Crystal	Space group	Case	Theory	Result
Ti2Ge	I4/mcm	on the lattice of Hf2Ge	rev-vdW-DF2	minimum optical phonon frequency ω_min at the Γ point (imaginary modes negative) 63.05 cm⁻¹
InGaAl2Sb4	Amm2	-	PET-MAD-S 1.6 (machine-learned potential)	minimum optical phonon frequency ω_min at the Γ point (imaginary modes negative) 33.15 cm⁻¹; directionally averaged lattice thermal conductivity κL at room temperature 15.86 W/m·K; mean phonon thermal conductivity κph at room temperature, excluding phonon-isotope scattering 16.01 W/m·K
TaMo3	Immm	+3% shear strain between [010] and [001]	MACE-MPA-0 (machine-learned potential)	minimum optical phonon frequency ω_min at the Γ point (imaginary modes negative) 154.7 cm⁻¹
NiCu2	P-3m1	+2.25% uniaxial strain along [11-20], other dimensions held	r2SCAN	minimum optical phonon frequency ω_min at the Γ point (imaginary modes negative) 105.8 cm⁻¹
HfAl2	P6/mmm	-	PBEsol	minimum optical phonon frequency ω_min at the Γ point (imaginary modes negative) 141.8 cm⁻¹
ordered MgHfAs0.5P1.5	Pm	at 3 GPa	r2SCAN	minimum optical phonon frequency ω_min at the Γ point (imaginary modes negative) 66.43 cm⁻¹
HfAu2Mg	P4/mmm	-	HSE06	minimum optical phonon frequency ω_min at the Γ point (imaginary modes negative) 64.63 cm⁻¹
ordered Ta0.25Nb0.75Mo	Pmmm	-0.8% uniaxial strain along [010]	PET-OMat-S (machine-learned potential)	minimum optical phonon frequency ω_min at the Γ point (imaginary modes negative) 82.09 cm⁻¹
SnGe2SiTe8	P-4	-	MACE-MPA-0 (machine-learned potential)	minimum optical phonon frequency ω_min at the Γ point (imaginary modes negative) 23.68 cm⁻¹
InAl2N3	I-4m2	-	PET-OMat-S (machine-learned potential)	minimum optical phonon frequency ω_min at the Γ point (imaginary modes negative) 157.4 cm⁻¹; directionally averaged lattice thermal conductivity κL at room temperature 82.08 W/m·K; lattice thermal conductivity perpendicular to the c axis at room temperature 99.67 W/m·K; mean phonon thermal conductivity κph at room temperature, excluding phonon-isotope scattering 82.57 W/m·K
CaPdBr5	C2/c	-	SevenNet-0 (machine-learned potential)	minimum optical phonon frequency ω_min at the Γ point (imaginary modes negative) -107.7 cm⁻¹
Hg3ZnS3Te	Pm	on the lattice of Cd3ZnS3Te	r2SCAN	minimum optical phonon frequency ω_min at the Γ point (imaginary modes negative) 20.18 cm⁻¹